Computed values

monoclinic HfTi₂PdNi₃P₄ (Pm, monoclinic), under 6 GPa | r²SCAN | longest distance from Ni to its first shell of neighbours 2.857 Å | change in volume -3.245 %